Formula & System & Functional & Remark & Mean in-plane Young's modulus of the sheet [N/m] \\
\hline
MoSeTe & free-standing 2D crystal & PBEsol & - & 100.8 \\
ordered W$_{0.5}$Mo$_{0.5}$Te$_2$ & free-standing 2D crystal & PBEsol & - & 92.35 \\
indium telluride (InTe) & free-standing 2D crystal & LDA & - & 46.72 \\
InSbSe$_2$Te & free-standing 2D crystal & PBE & doubtful & 5.05 \\